DFT results

Formula	Case	Functional	Remark	Result
a free-standing (111) film of 5 cation layers cut from monoclinic (P21/c) HfO2	at +3% biaxial strain, bare	r²SCAN+rVV10	not checked against measurements	surface energy (mean of both faces, relative to the equally strained crystal) 1.82 J/m²; energy relative to the bulk monoclinic (P21/c) phase without strain 649.2 meV per cation; energy of the equally strained crystal that it was cut from relative to the bulk monoclinic (P21/c) phase without strain 63.8 meV per cation; magnitude of the difference between its faces' vacuum levels 0.00 eV
free-standing (101) slab of tetragonal (P42/nmc) Hf₀.₅Zr₀.₅O₂ with 5 cation layers	indexed on a 3.6 × 3.6 × 5.2 Å cell, Hf and Zr in alternate planes, with 4 H2O taken up on each face per 45 Å² cell	LDA on r²SCAN+rVV10 geometries	the same calculation in r2SCAN+rVV10 missed its lab check; it may have no barrier to the lower form; only metastable	surface energy (mean of both faces, relative to the crystal and free H2O at 0 K) -0.66 J/m²; energy change from the bare film (per H2O taken up, negative if favorable) -1.480 eV
unsupported 8-cation-layer slab model of the (110) surface of cubic fluorite CeO₂ (Fm-3m)	at -2% biaxial strain, bare	r²SCAN on r²SCAN+rVV10 geometries	not checked against measurements	surface energy (mean of both faces, relative to the equally strained crystal) 1.20 J/m²; energy relative to the bulk cubic (fluorite, Fm-3m) phase without strain 413.2 meV per cation; energy of the equally strained crystal that it was cut from relative to the bulk cubic (fluorite, Fm-3m) phase without strain 37.7 meV per cation; magnitude of the difference between its faces' vacuum levels 0.00 eV
a free-standing (001) film of 10 cation layers cut from rutile (P42/mnm) TiO2	bare	LDA on r²SCAN+rVV10 geometries	not checked against measurements	surface energy (mean of both faces) 1.59 J/m²; magnitude of the difference between its faces' vacuum levels 0.01 eV